[PBEsol on HSE06 geometries] diamond cubic Si [Fd-3m], interstitial C next to interstitial H, charge 0, spin 1/2, about C1 symmetry, nucleus: Si with 1 C at 1.91 Å and 3 Si at 2.32 to 2.44 Å, 2.77 Å from the atom with the most spin: Voronoi spin population of the atom = 0.022 electrons
[r2SCAN on HSE06 geometries] 4H-silicon carbide, C monovacancy next to a Si monovacancy, 4H polytype, charge 0, spin 1, on the hexagonal site of Si and the quasi-cubic site of C, about Cs symmetry, nucleus: Si with 4 C at 1.83 to 1.91 Å, 1.83 Å from the atom with the most spin, mean of 2 alike, the 2nd highest in isotropic coupling's size of 3 such (remark: the ground state is unsure): Voronoi spin population of the atom = 0.001 electrons
[DD-PBE0 on HSE06 geometries] monoclinic hafnium oxide, N substitutional on O next to a Si substitutional on Hf, charge +2, spin 1/2, on the O site with 3 Hf at a mean 2.08 Å, about C1 symmetry, nucleus: Hf with 7 O at 2.03 to 2.28 Å, 4.37 Å from the atom with the most spin: Voronoi spin population of the atom = 0.003 electrons
[HSE] β-Si3N4 [P63/m], P on Si's site, charge -2, spin 1/2, about C1 symmetry, nucleus: Si with 4 N at 1.72 to 1.75 Å, 2.89 Å from the atom with the most spin, mean of 2 alike (remark: this charge is never the stable one): Voronoi spin population of the atom = 0.012 electrons, l = 0 projected spin population in the atom's PAW sphere = 0.003 electrons, atomic p spin population ρp (PAW sphere) = 0.004 electrons, d-projected spin magnetization within the atom's PAW sphere = 0.002 electrons
[r2SCAN on HSE06 geometries] α-quartz silica [P3₂21], F substitutional on O next to H in an interstitial position, charge +1, spin 1/2, about C1 symmetry, nucleus: Si with 3 O at 1.57 to 1.59 Å and 1 F at 1.79 Å, 1.98 Å from the atom with the most spin (remark: this charge is never the stable one): Voronoi spin population of the atom = 0.012 electrons
[r2SCAN on HSE06 geometries] C [Fd-3m], N on C's site, charge 0, spin 1/2, about C3v symmetry, nucleus: C with 4 C at 1.48 to 1.54 Å, 1.48 Å from the atom with the most spin, mean of 3 alike: Voronoi spin population of the atom = -0.007 electrons